Simulation summary

With optB88-vdW, we obtain for In1 Sb2 Sn1 in P4/mmm a mean atomic volume of 30 Å^3/atom.

With PET-OMAD-S (machine-learned potential), we obtain for Ca5Cd4Al in P4/mmm a mean atomic volume of 26 Å^3/atom.

Calculations on CoNiCu in P3m1 with EAM (force field) yield a mean atomic volume of 11 Å^3/atom.

Calculations on Cs1 F1 Ge1 O3 Pb1 in P-6m2 with HSE06 yield a mean atomic volume of 22 Å^3/atom.